DFT results

Within r2SCAN+DMFT at 600 K with a fixed double counting, paramagnetic, from the conductivity under 0.5 eV, Co3RuAl4 (space group No. 166) (double counting: fixed, kelvin: 600, wavelength: 633) is found to have a plasma energy ħω_p from σ1(ω) below 0.5 eV in dynamical mean-field theory of 4.37 eV.